DFT results

Within HSE06, electrons trapped by the film itself in a-Ti33.33O66.67 (mean across sites) (remark: this method missed its lab check; a learned potential made the glass) is found to have a vertical transition level (-1 → 0) relative to the valence band maximum of 2.59 eV, an unrelaxed charge transition level, energy below E_CBM, -1 → 0 in the -1 geometry of 1.65 eV, a vertical transition level (-2 → -1) relative to the valence band maximum of 3.38 eV and an unrelaxed charge transition level, energy below E_CBM, -2 → -1 in the -2 geometry of 0.86 eV.
Within HSE06, a Zr_Si center in a-Si42.86N57.14 (mean across sites) (remark: this method missed its lab check in oxides; a learned potential made the glass; often inside a band) is found to have a vertical transition level (0 → -1) relative to the valence band maximum of 4.20 eV and an unrelaxed charge transition level, energy below E_CBM, 0 → -1 in the 0 geometry of 0.02 eV.
Within HSE06, a C_i center in a-Zr33.33O66.67 (mean across sites) (remark: this method missed its lab check; a learned potential made the glass) is found to have a vertical transition level (-3 → -4) relative to the valence band maximum of 4.72 eV, an unrelaxed charge transition level, energy below E_CBM, -3 → -4 in the -3 geometry of 0.48 eV, a vertical transition level (-4 → -3) relative to the valence band maximum of 2.20 eV and an unrelaxed charge transition level, energy below E_CBM, -4 → -3 in the -4 geometry of 3.01 eV.
An O_i center in a-Sn33.33O66.67 (mean across sites) was studied in HSE06 (remark: this method missed its lab check; a learned potential made the glass; only 3 of 6 sites gave a value), where its vertical transition level (0 → +1) relative to the valence band maximum equals 0.22 eV, its unrelaxed charge transition level, energy below E_CBM, 0 → +1 in the 0 geometry equals 2.08 eV, its vertical transition level (-2 → -1) relative to the valence band maximum equals 0.36 eV and its unrelaxed charge transition level, energy below E_CBM, -2 → -1 in the -2 geometry equals 2.00 eV.